Computed values

When a (110)-oriented slab of Ru<sub>4</sub>CuAl<sub>5</sub> (about 9 Å thick ({310} on the underlying cubic axes), with Ni for the outermost Ru) is calculated with DFT (r2SCAN), the electronic density of states near the Fermi level (within about 0.2 eV) is 0.439 states/eV per atom.

When a (100) film of Ru2Co3 (about 11 Å thick ({211} on the underlying cubic axes), with Cu for the outermost Ru) is calculated with DFT (PBEsol) (remark: doubtful), the electronic density of states near the Fermi level (within about 0.2 eV) is 1.394 states/eV per atom, the spin polarization ratio near the Fermi energy is -19.47 % and the maximum local spin moment is 1.504 Bohr magnetons.

When a (100)-oriented CaZn<sub>3</sub>Al surface [I4mm, no. 107] (8.3 Å film) is calculated with HSEsol, the electronic density of states near the Fermi level (within about 0.2 eV) is 0.397 states/eV per atom.

When a (10-11)-oriented Fe<sub>5</sub>Al<sub>2</sub> surface [R-3m, no. 166] (10.2 Å film) is calculated with DFT (r2SCAN), the electronic density of states near the Fermi level (within about 0.2 eV) is 0.621 states/eV per atom, the spin polarization ratio near the Fermi energy is -44.89 % and the maximum local spin moment is 2.985 Bohr magnetons.

When a (100)-oriented surface of monoclinic Zr₂TiRuN₄ [P2₁/m, monoclinic] (10.2 Å thin film) is calculated with DFT (PBEsol), the electronic density of states near the Fermi level (within about 0.2 eV) is 0.353 states/eV per atom.

We ran LDA (VWN) on a (110)-oriented TaPd surface [P4/mmm, no. 123] (3.9 Å film) and found that its electronic density of states near the Fermi level (within about 0.2 eV) is 1.058 states/eV per atom.

When a (10-10)-oriented Zr<sub>3</sub>CoNi<sub>2</sub>Al<sub>3</sub> surface [P-62m, no. 189] (11.7 Å film) is calculated with DFT (r2SCAN), the electronic density of states near the Fermi level (within about 0.2 eV) is 0.727 states/eV per atom.

When a (110)-oriented MoRuAl surface [I4mm, no. 107] (4.2 Å film) is calculated with HSE12s, the electronic density of states near the Fermi level (within about 0.2 eV) is 0.668 states/eV per atom.

When SnAu [Pm-3m, no. 221] is calculated with PBEsol+SOC, the electronic density of states near the Fermi level (within about 0.2 eV) is 0.439 states/eV per atom and the average band velocity magnitude at E<sub>F</sub> is 12.13 10⁵ m/s.

When ZrNiBi [Cmcm, no. 63] is calculated with r²SCAN+rVV10, the electronic density of states near the Fermi level (within about 0.2 eV) is 0.550 states/eV per atom.

We ran DFT (r2SCAN) on a (100) film of InGa3 (about 8 Å thick ({110} on the underlying tetragonal axes), with Pd for the outermost Ga) and found that its electronic density of states near the Fermi level (within about 0.2 eV) is 0.389 states/eV per atom.

When a (110)-oriented MgPtPdAl surface [F-43m, no. 216] (17.4 Å film) is calculated with HISS, the electronic density of states near the Fermi level (within about 0.2 eV) is 0.306 states/eV per atom.

When Cs<sub>2</sub>TcF<sub>6</sub> [P-3m1, no. 164] is calculated with DFT (PBEsol) (remark: doubtful: the average over energy may be far from the value at the Fermi level itself, and can even change the other way), the electronic density of states near the Fermi level (within about 0.2 eV) is 1.817 states/eV per atom.

We ran r²SCAN+SOC on Ta5W4Ru [P4/mmm] and found that its electronic density of states near the Fermi level (within about 0.2 eV) is 0.502 states/eV per atom.

We ran HSE12s on a (100)-oriented SrNi<sub>2</sub>Si surface [Pmmn, no. 59] (7.9 Å film) (remark: doubtful) and found that its electronic density of states near the Fermi level (within about 0.2 eV) is 0.360 states/eV per atom.

When a (11-20)-oriented SrCu surface [R-3m, no. 166] (6.4 Å film) is calculated with hybrid DFT (HSE06), the electronic density of states near the Fermi level (within about 0.2 eV) is 0.540 states/eV per atom.